Computed values

Within harmonic transition-state theory on rev-vdW-DF2, CH3NH2* → CH3NH* + H* on Mo(111) (remark: this method missed its lab check on barriers) is found to have a log10 of the forward rate constant in s⁻¹ at 200 °C of 6.1, a log10 of the forward rate constant in s⁻¹ at 300 °C of 7.1, a log10 of the forward rate constant in s⁻¹ at 400 °C of 7.9, a log10 of the reverse rate constant in s⁻¹ at 300 °C, per site at unit coverages of 0.5 and a log10 of the fraction of gas-phase collisions with the surface that lead to reaction at 300 °C of 0.0.

The reaction Hf(MeCp)2Me(OMe) → C14H19HfO* + H* (by C-H scission; Hf(MeCp)2Me(OMe) = methoxo(methyl)bis(methylcyclopentadienyl)hafnium) at a full inhibitor layer of aniline (bound by aniline → C6H6N* + ½ H2; 1.9 per nm²) on clean Ru(0001) surface (1.57 nm² cell) was studied in optB88-vdW//r2SCAN+rVV10 (remark: not checked against measurements), where its transition-state level, with the zero of energy at the separated reactants equals -0.37 eV, its activation barrier from the adsorbed state equals 0.83 eV, its TS energy on the inhibited surface relative to that on the uninhibited surface, each at its best site equals 1.20 eV and its ΔE_rxn (separated reactants → adsorbed products) equals -1.12 eV.

Within DD-PBE0, fluorine interstitial (F_i) in amorphous In-Zn oxide with In:Zn = 2:1 (at a site where it rests at charge -1 as a fluoride ion, with F bonded to Zn at 2.05 Å, In at 2.25 Å, Zn at 2.34 Å, Fermi level at the conduction band minimum, against ½F2) (remark: a learned potential made the glass; not checked against measurements; one site in one model) is found to have an E_f (q = -1) of -3.15 eV.

The reaction Mo(C6H6)* + H2 → MoH(C6H6·H)* on amorphous Si3N4 with 4.3 NH2 and 4.3 NH per nm², carrying the product of Mo(C6H6)2 → Mo(C6H6)* + C6H6 (1.16 nm² cell, gas at 10 Pa) was studied in transition-state theory on HSE06-D3(BJ)//r2SCAN+rVV10 (remark: not checked against measurements; a lower path may exist; includes a rearrangement of the surface; its edge-sharing tetrahedra may be unusually reactive; one patch of a glass that a learned potential made; the adsorbed molecule has a nearly broken bond; the precursor's own reaction is doubtful; the slab has a lower form; with estimated vibrations), where its Arrhenius activation energy of the reaction from the adsorbed state at 250 °C equals 0.84 eV, its base-10 logarithm of the unimolecular rate constant from the adsorbed state in s⁻¹ at 250 °C equals 4.5 and its log10 of forward reaction events per site per second at 250 °C, disregarding the reverse reaction equals -4.5.

A Ga atom (bonded to 4 O; 3.93 Å from the defect) at an O vacancy (charge 0; the missing O was bonded to 3 Ga; nearest metals Ga at 1.4 Å, Ga at 1.6 Å, Ga at 2.1 Å, Ga at 2.8 Å and Ga at 3.4 Å) in amorphous mixed oxide of indium, gallium and zinc in the atomic proportions 1:4:1 was studied in r2SCAN (remark: not checked against measurements; a learned potential made the glass; with the core hole its sign may differ), where its ΔE_B(Ga 1s, initial state) with respect to the pristine-film Ga average equals 0.02 eV and its initial-state Ga 1s core-level binding energy shift relative to the same atom in the defect-free structure equals 0.01 eV.

an O vacancy near the interface of Al2O3 on 4H-SiC(0001) (1.8 Å into the amorphous Al2O3 from interface 2, the C face, (000-1), of 4H-SiC against Al2O3, at a site bonded to 3 Al) was studied in TASK (remark: one site in one model; the glass itself may hold the carrier; not converged with the cell's size; the same calculation in HSE06 missed its lab check), where its (-1/-2) charge transition level above the VBM of 4H-SiC equals 2.72 eV.

Within HSE06 on r2SCAN geometries, an O atom (bonded to 1 In, 1 Ga and 1 Zn; 2.85 Å from the defect) at an O vacancy holding two H (charge 0; as two H on metals; the missing O was bonded to 1 In and 3 Zn; nearest metals Zn at 1.9 Å, Zn at 2.1 Å, Zn at 2.3 Å, In at 2.6 Å and Zn at 3.1 Å) in amorphous mixed oxide of indium, gallium and zinc in the atomic proportions 1:1:4 (remark: such values missed their lab check; a learned potential made the glass) is found to have a ¹⁷O quadrupolar coupling constant C_Q of 4.42 MHz.

A Ga atom (neighbours O at 1.83, 1.89 and 1.90 Å; H at 1.55 Å; nearest metal Zn at 3.06 Å; 1.55 Å from the defect) at interstitial H (charge -1; as H on metal; nearest metals Ga at 1.6 Å, In at 2.9 Å, Zn at 2.9 Å, In at 3.1 Å and Zn at 3.1 Å) in amorphous InGaZnO4 of low density (4.75 g/cm³) was studied in r2SCAN (remark: such values missed their lab check; a learned potential made the glass; the structure isn't a minimum in HSE06; usually not the lowest form at this charge; includes a lasting rearrangement of the glass), where its ⁷¹Ga QCC (C_Q) equals -25.9 MHz and its asymmetry parameter η of the electric field gradient tensor equals 0.36.